According to r2SCAN+rVV10, P63/mmc Tb(0001) on P63/m Si3N4(0001), fit 2 has a minimum interfacial distance of 2.41 angstrom and an interface dipole potential of -1.64 eV.
According to r2SCAN+rVV10, a film of CoSi2(110) [Fm-3m] on B6O(01-12) [R-3m] has a minimum interfacial distance of 1.85 angstrom and an interface dipole potential of 0.309 eV.
According to r2SCAN+rVV10, Fm-3m ScAs(100) on Cmc21 Bi2GeO5(110), fit 2 has a minimum interfacial distance of 2.08 angstrom and an interface dipole potential of 1.43 eV.
According to r2SCAN+rVV10, a film of MoP(0001) [P-6m2] on AlWO4(20-1) [C2/m] has a minimum interfacial distance of 2.09 angstrom and an interface dipole potential of -1.36 eV.
According to r2SCAN+rVV10, C2/m NbAs2(001) on P-3m1 AgScSe2(10-10) has a minimum interfacial distance of 2.60 angstrom and an interface dipole potential of -1.29 eV.
According to r2SCAN+rVV10, a film of YSb(100) [Fm-3m] on ScPdSb(100) [F-43m] has a minimum interfacial distance of 2.76 angstrom and an interface dipole potential of 0.118 eV.
According to r2SCAN+rVV10, a film of Ag(100) [Fm-3m] on BaMoO4(101) [I41/a], lattice match 3 has a minimum interfacial distance of 2.51 angstrom and an interface dipole potential of 1.57 eV.
According to r2SCAN+rVV10, a film of Ta2C(0001) [P-3m1] on MoTe2(0001) [P63/mmc] has a minimum interfacial distance of 2.84 angstrom and an interface dipole potential of 0.717 eV.
According to r2SCAN+rVV10, Fm-3m Pd(100) on P63cm YInO3(10-10) has a minimum interfacial distance of 2.07 angstrom and an interface dipole potential of 1.13 eV.
According to r2SCAN+rVV10, a film of YB6(110) [Pm-3m] on ThOS(001) [P4/nmm] has a minimum interfacial distance of 1.99 angstrom and an interface dipole potential of -1.39 eV.
At the r2SCAN+rVV10 level, a film of Pt(110) [Fm-3m] on RbLaO2(10-14) [R-3m], lattice match 2 shows a minimum interfacial distance of 2.09 angstrom and an interface dipole potential of 3.52 eV.
According to r2SCAN+rVV10, a film of LaTe(100) [Fm-3m] on Ba2HfS4(001) [I4/mmm] has a minimum interfacial distance of 2.94 angstrom and an interface dipole potential of 0.466 eV.